[r2SCAN+rVV10 on rescaled rev-vdW-DF2 geometries] B in place of one Co atom 0.9 Å below the Co/Si-terminated CoSi(100) surface, B relaxes off the site (remark: the same calculation in rev-vdW-DF2 missed its lab check on pure metals; the slab may have a lower magnetic state; the clean slab may be magnetic): incorporation energy of B in place of Co (B supplied by gaseous BH₃ minus 3/2 H₂, removed atom added to the ferromagnetic Co crystal) = 1.22 eV